DFT results

With the study of doping limits (r2SCAN, against HSE06's band edges), we obtain for DyAsTe (Pnma, #62) a n-type doping limit below the conduction-band bottom of -0.37 eV and a p-type doping limit above the valence-band top of -0.48 eV.